Simulation summary

Q: What does rev-vdW-DF2 give for an ordered monolayer of the carboxylic acid C11H5F17O2 (R-COOH → RCOO* + H*, R = 1H,1H,2H,2H-perfluorodecyl, H* on a surface anion) on unmodified GaN (10-10) surface (2.43 × 10¹⁴ molecules/cm², 2 per cell) (remark: this kind of calculation missed its lab check; such tilts were far too large)?
A: The mean θ_tilt (tail axis to surface normal) is 53 deg.

Q: What does r²SCAN+rVV10 give for the etch step (*O)2Si(OH)2 + H2O(g) + H2O(g) → (*O)Si(OH)3 + *OH + H2O(g) (H2O breaking the Si-O back bond, with a second H2O as the proton's relay; once the site has reacted with 1 H2O) on α-cristobalite SiO₂(101) with 4.9 NH₂ per nm² (1.63 nm² supercell) (remark: not checked against measurements; a better way to the gas may need less; the surface is metastable, as it has a lower form)?
A: The desorption energy E_des of the volatile product is 0.77 eV.

Q: What does DD-PBE0 on HSE06 geometries give for the C_Al-F_O associate in α-Al₂O₃ (R-3c) (charge +1, spin 1/2, about C1 symmetry, nucleus: Al with 6 O at 1.77 to 2.15 Å, 3.12 Å from the atom with the most spin)?
A: The ²⁷Al CQ is 7.67 MHz and the atomic spin population (Voronoi partitioning) is 0.007 electrons.

Q: What does DD-PBE0 on HSE06 geometries give for La on Hf's site next to Y on Hf's site in HfZrO4 (Pc) (polar orthorhombic phase, Hf and Zr in alternate (001) planes, charge -1, spin 1/2, about C1 symmetry, nucleus: Zr with 7 O at 2.03 to 2.28 Å, 2.07 Å from the atom with the most spin) (remark: this charge is never the stable one)?
A: The e²qQ/h (⁹¹Zr) is -16.5 MHz and the atomic spin population (Voronoi partitioning) is -0.014 electrons.

Q: What does RPBE//rev-vdW-DF2 give for the elementary step Co(CH₂CHCH₂)(CO)₃* → Co(CH₂CHCH₂)(CO)₂* + CO* over the Si termination of CoSi₂(111) covered by an additional 16.1 Si atoms per nm² (1.49 nm² surface supercell) (remark: the barrier may be too high, as the path starts above the reactants' lowest state; only an estimate, as no saddle converged)?
A: The Ea from the adsorbed reactant is 1.19 eV and the transition-state level on the energy profile, with the gas-phase reactant as zero is 1.14 eV.

Q: What does RPBE ΔSCF on r²SCAN+rVV10 geometries give for a surface Si atom (bonded to 4 Ni and Si, and to N of the adsorbate; 0.2 Å above the adsorbate-free surface's top heavy atom) beside intact adsorbed HfCp(NMe2)3 on bare NiSi(010), in the setting Pnma, whose b is the shortest axis (coverage 0.44 per nm²) (remark: its lab check passed, but had no case like this; the thin slab distorts; the surface is metastable, as it has a lower form)?
A: The BE(Si 2p3/2) relative to the Fermi edge with single-line experimental calibration is 100.07 eV and the ΔEB(Si 2p3/2) relative to the substrate line is 0.40 eV.

Task: estimate the optB86b-vdW result for a bilayer of ZrSSe (S-Zr-Se from the bottom) on ZrSe2 in AbC AbC stacking (sites lettered from the bottom, anions in capitals, strained to a common lattice) (remark: not checked against measurements).
Answer: VBM relative to the vacuum level above -5.663 eV and CB edge position vs. top vacuum level -5.392 eV

Q: What does LDA give for rutile TiO₂ with 2 Ti replaced by Y and 1 by W in a supercell of 16 formula units (most stable of the configurations tested, unstressed P1 structure, axes as in ideal rutile with a ≤ b) (remark: not checked against measurements; the rutile cell can't hold a distortion that may lower it; undoped rutile TiO2 comes out much too soft; includes local shifts around the defects)?
A: The average Ti polar off-centering along a is 0.011 Å, the average polar displacement of Ti along b is 0.003 Å and the average Ti polar off-centering along c is 0.054 Å.

Task: estimate the PBEsol on HSE06 geometries result for the F_O-Zr_Hf associate in monoclinic HfO₂ (charge 0, spin 1/2, on the O site with 3 Hf at a mean 2.08 Å, about C1 symmetry, nucleus: Zr with 6 O at 2.13 to 2.27 Å and 1 F at 2.22 Å, part of the defect and with the most spin) (remark: not checked against measurements; the sign means little, as η is near 1).
Answer: e²qQ/h (⁹¹Zr) -35.1 MHz

Q: What does HSE06 give for the O_As-V_Ga associate in cubic GaAs (total magnetic moment 1 μB for q = -1 and 0 μB for q = -2)?
A: The mass-weighted displacement ΔQ between charge states -1 and -2 is 3.23 amu^½ Å and the maximum displacement of any atom between the q = -1 and q = -2 geometries is 0.21 Å.

Q: What does HSE06 give for a F_O center in ZrSiO₄ (I4₁/amd) (charge 0, spin 1/2, about Cs symmetry, nucleus: Zr with 7 O at 2.12 to 2.34 Å, with the most spin) (remark: hardly checked against measurements for such a metal; this charge is never the stable one; much of the isotropic part may be the PAW potential's error; the isotropic part is numerically unsure by about 3 MHz; the orbital term is left out, and may be large; the isotropic part lacks core polarization)?
A: The isotropic component of the ⁹¹Zr hyperfine tensor is 119 MHz.

Q: What does HSE06 give for an O vacancy near the interface of Si4O5N2 on Si(001) (1.3 Å into the Si from interface 2, total charge 0, reaction: Si-Si + H2 → Si-H + H-Si) (remark: one path at one site in one model; not checked against measurements)?
A: The forward activation energy is 1.05 eV, the energy of the transition state relative to the final state is 1.49 eV and the reaction energy ΔEr (EFS − EIS) is -0.44 eV.